CaGa4O7 [C2/c], Br substituting for O (site 3 of 4), 1 in 14 by r²SCAN -> calculated largest gap near E$_{F}$ 3.023 eV, calculated HOMO-LUMO energy gap ΔE$_{HL}$ 0.000 eV